Simulation summary

According to PBE, rhombohedral BaNb2Bi2O11 (R-3m, No. 166) has a mean electron mass of 0.35 m_e.
According to r²SCAN, a sheet of W2Se3S (+4.8% biaxial strain in its plane) has a mean electron mass of 0.28 m_e.
At the PBEsol level, rhombohedral KLiTaNbS6 (R3, No. 146) shows a mean electron mass of 0.49 m_e.
At the rSCAN level, monoclinic Pb3CdSe4 (C2/m, No. 12) ((100) plane strained biaxially by +3%, remaining dimensions unchanged) shows a mean electron mass of 0.21 m_e.
According to vdW-DF-cx, α-PbO2-type titania (+2% uniaxial deformation along [010], cell otherwise fixed) (remark: doubtful) has a mean electron mass of 1.95 m_e. As measured, unstrained TiO2 (anatase, I41/amd) has an electron mass of 1 m_e (approximate).
According to PBE+D3, trigonal Al4TeSeS2 (P3m1, No. 156) has a mean electron mass of 0.49 m_e.
According to LDA, trigonal ScInAlN3 (P3m1, No. 156) has a mean electron mass of 0.52 m_e.
According to PBE, orthorhombic TaNbO5 (Pmm2, No. 25) has a mean electron mass of 0.61 m_e.
At the PBEsol level, monoclinic K4AgAuP2 (Cm, No. 8) shows a mean electron mass of 0.29 m_e.
At the PBEsol level, zinc-blende BP (F-43m) shows a mean electron mass of 0.31 m_e. Experimentally, it has an electron mass of 0.67 m_e (zincblende, 300 K).
According to AM05, orthorhombic HfTi3O8 (Immm, No. 71) (remark: doubtful) has a mean electron mass of 0.97 m_e.
According to PBE, tetragonal perovskite LaLiTi2O6 (remark: doubtful) has a mean electron mass of 0.64 m_e.
According to LDA, LiNbO2 (P63/mmc) (+3% biaxial strain in the (0001) plane, other dimensions held) (remark: doubtful) has a mean electron mass of 1.53 m_e.
At the PBEsol level, trigonal TiSiC2 (P3m1, No. 156) shows a mean electron mass of 0.65 m_e.
According to PBE, trigonal InGaAl4N6 (P3m1, No. 156) (+0.75% isotropic strain within the (0001) plane) has a mean electron mass of 0.29 m_e.
According to GFN1-xTB (tight binding), trigonal SnSi5C6 (P3m1, No. 156) has a mean electron mass of 0.83 m_e.
At the WC level, trigonal GaAl2B3N6 (P3m1, No. 156) (+4.5% [11-20]/[1-100] shear strain) (remark: doubtful) shows a mean electron mass of 0.59 m_e.
According to optB88-vdW, trigonal W2Se3Te (P3m1, No. 156) has a mean electron mass of 0.49 m_e.
At the PBE+D4 level, cubic MgZnAl4O8 (F-43m, No. 216) shows a mean electron mass of 0.36 m_e.
According to PBE, trigonal HfGe2SiO8 (P3, No. 143) has a mean electron mass of 0.71 m_e.
At the PBEsol level, cubic Ba2BiTaO6 (Fm-3m) (+1.5% uniaxial strain along [001], other dimensions held) shows a mean electron mass of 0.63 m_e.
According to r²SCAN, alpha-cesium lead tribromide has a mean electron mass of 0.23 m_e.
According to PBEsol, a 2D sheet of In3GaSe4 (+2% in-plane biaxial strain) has a mean electron mass of 0.16 m_e.
According to PBE, trigonal TiSi2C3 (P3m1, No. 156) has a mean electron mass of 0.98 m_e.